DFT results

Task: estimate the PBE0-D3(BJ)//ωB97X-D3(BJ) result for the gas-phase dissociative ionization e⁻ + Ru(C4H6)(CO)2 → Ru(CO)2⁺ + 1,3-C4H6 + 2 e⁻ (ligand: butadiene) (remark: not checked against measurements).
Answer: thermochemical onset at 0 K 10.17 eV

Task: estimate the B2GP-PLYP-D3(BJ)//ωB97X-D3(BJ) result for the SnH3⁻ + I dissociation channel of electron attachment to an isolated SnH3I molecule (remark: not checked against measurements).
Answer: thermochemical onset at 0 K 0.98 eV

Q: What does r²SCAN-D4//ωB97X-D3(BJ) give for the reaction GeH2(OH)(g) + e⁻ → GeH(OH)⁺(g) + H⁻(g) + e⁻ (remark: not checked against measurements)?
A: The thermochemical onset at 0 K is 10.15 eV.

Task: estimate the ωB97M-V//ωB97X-D3(BJ) result for the gas-phase dissociative electron attachment e⁻ + nPrNH2 → CH3CH2CHNH2⁻ + H (parent molecule: propylamine) (remark: not checked against measurements).
Answer: thermochemical onset at 0 K 4.20 eV

Q: What does ωB97M-V//ωB97X-D3(BJ) give for the gas-phase ion-pair formation e⁻ + Ta(iPr)Cl4 → Ta(iPr)Cl3⁺ (rearranged) + Cl⁻ + e⁻ (remark: not checked against measurements)?
A: The thermochemical onset at 0 K is 6.81 eV.

Task: estimate the PBE0-D3(BJ)//ωB97X-D3(BJ) result for the gas-phase dissociative electron attachment e⁻ + GeH3(NMe2) → GeH3 + NMe2⁻ (remark: not checked against measurements).
Answer: thermochemical onset at 0 K 2.47 eV

Task: estimate the r²SCAN-D4//ωB97X-D3(BJ) result for the gas-phase dissociative ionization e⁻ + SiHMe2Cl → SiHMe2⁺ + Cl + 2 e⁻ (remark: not checked against measurements).
Answer: thermochemical onset at 0 K 11.67 eV

Task: estimate the B2GP-PLYP-D3(BJ)//ωB97X-D3(BJ) result for the gas-phase DEA reaction ZnH(SiH3) + e⁻ → Zn(SiH3) + H⁻ (remark: not checked against measurements).
Answer: thermochemical onset at 0 K 2.61 eV